Computed values

Calculations on the gas-phase reaction VCl3(NHMe) → VCl3 + NHMe with a collision-limit estimate on r²SCAN-D4//PBE0-D3(BJ) (remark: not checked against measurements) yield a log10 of the upper-bound first-order rate constant (s⁻¹) in the high-pressure limit at 200 °C of -13.6, a log10 of the upper-bound first-order rate constant (s⁻¹) in the high-pressure limit at 300 °C of -7.9 and a log10 of the upper-bound first-order rate constant (s⁻¹) in the high-pressure limit at 400 °C of -4.0.
With a collision-limit estimate on CCSD(T)//PBE0-D3(BJ), we obtain for the gas-phase reaction Fe(C6H6)(dmbd) → Fe(dmbd) + C6H6 (dmbd: 2,3-dimethylbutadiene) (remark: not checked against measurements; a large T1 diagnostic; the program warned about an electronic state) a log10 of the upper-bound first-order rate constant (s⁻¹) in the high-pressure limit at 200 °C of -11.8, a log10 of the upper-bound first-order rate constant (s⁻¹) in the high-pressure limit at 300 °C of -6.1 and a log10 of the upper-bound first-order rate constant (s⁻¹) in the high-pressure limit at 400 °C of -2.2.
With a collision-limit estimate on ωB97M-V//PBE0-D3(BJ), we obtain for the gas-phase reaction BCl2(OiPr) → BCl2 + OiPr (remark: not checked against measurements) a log10 of the upper-bound first-order rate constant (s⁻¹) in the high-pressure limit at 200 °C of -44.5, a log10 of the upper-bound first-order rate constant (s⁻¹) in the high-pressure limit at 300 °C of -33.3 and a log10 of the upper-bound first-order rate constant (s⁻¹) in the high-pressure limit at 400 °C of -25.5.
Calculations on the gas-phase reaction Fe(guan)2 → Fe(guan) + guan (guan: N,N'-diisopropyl-2-dimethylamidoguanidinato) with a collision-limit estimate on r²SCAN-D4//PBE0-D3(BJ) (remark: not checked against measurements; a ground state's spin is unsure) yield a log10 of the upper-bound first-order rate constant (s⁻¹) in the high-pressure limit at 200 °C of -22.4, a log10 of the upper-bound first-order rate constant (s⁻¹) in the high-pressure limit at 300 °C of -14.7 and a log10 of the upper-bound first-order rate constant (s⁻¹) in the high-pressure limit at 400 °C of -9.3.
With a collision-limit estimate on ωB97M(2)//PBE0-D3(BJ), we obtain for the gas-phase reaction [La(iPr)3]2 → 2 La(iPr)3 (remark: not checked against measurements) a log10 of the upper-bound first-order rate constant (s⁻¹) in the high-pressure limit at 200 °C of 1.3, a log10 of the upper-bound first-order rate constant (s⁻¹) in the high-pressure limit at 300 °C of 4.5 and a log10 of the upper-bound first-order rate constant (s⁻¹) in the high-pressure limit at 400 °C of 6.8.
With a collision-limit estimate on PBE0-D3(BJ), we obtain for the gas-phase reaction SiF3(OSiH3) → SiF2(OSiH3) + F (remark: not checked against measurements) a log10 of the upper-bound first-order rate constant (s⁻¹) in the high-pressure limit at 200 °C of -54.9, a log10 of the upper-bound first-order rate constant (s⁻¹) in the high-pressure limit at 300 °C of -42.2 and a log10 of the upper-bound first-order rate constant (s⁻¹) in the high-pressure limit at 400 °C of -33.4.
With a collision-limit estimate on ωB97M(2)//PBE0-D3(BJ), we obtain for the gas-phase reaction Ge(acac)2 → Ge(acac) + acac (acac: acetylacetonato) (remark: not checked against measurements) a log10 of the upper-bound first-order rate constant (s⁻¹) in the high-pressure limit at 200 °C of -18.4, a log10 of the upper-bound first-order rate constant (s⁻¹) in the high-pressure limit at 300 °C of -11.6 and a log10 of the upper-bound first-order rate constant (s⁻¹) in the high-pressure limit at 400 °C of -6.8.
With a collision-limit estimate on ωB97M(2)//PBE0-D3(BJ), we obtain for the gas-phase reaction HfMe2 → HfMe + Me (remark: not checked against measurements; spin-orbit coupling is treated only roughly) a log10 of the upper-bound first-order rate constant (s⁻¹) in the high-pressure limit at 200 °C of -16.7, a log10 of the upper-bound first-order rate constant (s⁻¹) in the high-pressure limit at 300 °C of -10.8 and a log10 of the upper-bound first-order rate constant (s⁻¹) in the high-pressure limit at 400 °C of -6.7.